DFT results

Within PBEsol, AlCuO$_{2}$ (R$\bar{3}$m, no. 166) (in the unit cell of CuRhO$_{2}$) is found to have a mean distance to the nearest neighbour of 1.917 Å and a mean distance from the Al site to its 6 nearest neighbours of 2.005 Å.
CuVBr$_{2}$F (P2/m, no. 10) was studied in r²SCAN, where its volume equals 20.5 Å³/atom.
Within LDA, RuPdGe (P4/nmm) is found to have a computed band gap of 0.00 eV.
Within HSE06, a sheet of YI3 (on the lattice of BiI3) is found to have a computed smallest direct gap of 4.319 eV.
LuRbAsI (R3m, no. 160) was studied in PBEsol, where its bulk modulus equals 29 GPa.
Within rSCAN, Hg$_{2}$Ti$_{3}$Zr$_{3}$ (R32, no. 155) (+2% equibiaxial strain in (10$\bar{1}$0)) is found to have a computed band gap of 0.00 eV.
Hg$_{3}$Mg$_{2}$Te$_{5}$ (Imm2, no. 44) ([100]–[010] shear strain: +1.5%) was studied in PET-OMat-S+D3(BJ) (machine-learned potential), where its energy relative to the unstrained cell equals 0.170 meV/atom and its shear stress equals 0.102 GPa.
ZnCdTe$_{2}$ (P3m1, no. 156) was studied in PET-OMat-S (machine-learned potential), where its shear modulus (Hill average) equals 16.55 GPa, its Young's modulus (Hill average) equals 43.25 GPa, its elastic constant C11 equals 58.84 GPa, its elastic constant C12 equals 28.91 GPa, its elastic constant C13 equals 21.22 GPa and its elastic constant C33 equals 75.87 GPa.
Within PBEsol, GeSi$_{11}$C$_{2}$ (R3m, no. 160) (+2.4% equibiaxial strain in (0001)) is found to have a lattice constant a of 3.719 Å, a lattice constant c of 62.89 Å, a density of 2.683 g/cm³, a mean distance to the nearest neighbour of 2.184 Å, a shortest distance from Ge to its first shell of neighbours of 2.326 Å and a longest distance from Ge to its first shell of neighbours of 2.378 Å.
In6PAs5 (P3m1) was studied in MACE-MPA-0 (machine-learned potential), where its bulk modulus equals 55 GPa.
Within revPBE, ZnNa$_{2}$ (I4/mcm, no. 140) is found to have a volume of 27.9 Å³/atom.
Within PBE, Au (Im-3m) is found to have a density of 18.13 g/cm³, a mean distance to the nearest neighbour of 2.861 Å, a lattice constant a of 3.304 Å and a shortest distance from Au to another atom of 2.861 Å. In the lab, Au (Fm-3m) shows a density of 19280 kg/m³ (bulk).